First-principles data

Fe2ZnCu6Pb3S12 in I-4, (110) surface plane by r2SCAN → surface energy 0.36 J/m2
ordered Ge0.125Si0.875 in P-43m, (211) surface plane by r2SCAN → surface energy 1.53 J/m2
Pd6TiLi in Fm-3m, (100) surface plane by r2SCAN → surface energy 1.69 J/m2
alpha-MoB, (001) surface plane by r2SCAN → surface energy 2.90 J/m2
Al5Sc3O12 in Ia-3d, (100) surface plane by r2SCAN (remark: may be polar) → surface energy 2.57 J/m2
Ga3Zn2Mg3 in Cmcm, (114) surface plane by r2SCAN → surface energy 0.79 J/m2
Mo3W2Si3 in Ibam, (001) surface plane by r2SCAN → surface energy 2.42 J/m2
ordered Cd0.75Zn0.25Se in I-42m, (001) surface plane by r2SCAN → surface energy 0.51 J/m2
InLaO in P4/nmm, (001) surface plane by r2SCAN → surface energy 0.79 J/m2
Mo2ScBi3O12 in C2/c, (110) surface plane by r2SCAN → surface energy 0.48 J/m2
ordered Ga0.2Al0.8Sb in Imm2, (010) surface plane, different surface termination by r²SCAN+rVV10 → surface energy 0.76 J/m2
ZrSrSi2O7 in P21/c, (110) surface plane by r2SCAN → surface energy 1.23 J/m2
B2 RuGa in Pm-3m, (110) surface by r2SCAN → surface energy 1.89 J/m2
CdCaSeS in P3m1, (0001) surface plane by r2SCAN (remark: may be polar) → surface energy 0.36 J/m2
Ga6Zn6Ag in Immm, (110) surface plane by r2SCAN (remark: perhaps lowered by a distortion) → surface energy 0.46 J/m2
Ti4WC5 in I4/m, (310) surface by r2SCAN → surface energy 1.60 J/m2
Ag2S in P212121, (101) surface plane by r2SCAN → surface energy 0.35 J/m2
Fe8Mn in R-3, (11-23) surface plane by r2SCAN → surface energy 2.36 J/m2
PtSrGe in P213, (502) surface plane by r²SCAN+rVV10 (remark: perhaps lowered by a distortion) → surface energy 1.19 J/m2
Cd2Dy in P6/mmm, (10-12) surface plane by r2SCAN → surface energy 1.04 J/m2
PtMn3 in P63/mmc, (10-11) surface plane by r2SCAN → surface energy 1.76 J/m2
W3B2 in Cmmm, (101) surface plane by r2SCAN → surface energy 2.86 J/m2
Mg2SrSb2 in P-3m1, (10-12) surface plane by r²SCAN+rVV10 → surface energy 0.73 J/m2
Ta4GeB in P4/mcc, (211) surface plane by r2SCAN → surface energy 2.88 J/m2